First-principles data

Task: estimate the rev-vdW-DF2 result for the reaction MoO(PhMe)* → MoO* + PhMe* on Mo(110) (remark: the saddle has no imaginary mode on a rigid slab).
Answer: d(Mo–C) at the transition state for the bond being cleaved 2.71 Å, net Bader charge on the adsorbate in the activated complex -1.73 e and ZPVE correction to the forward barrier height 0.00 eV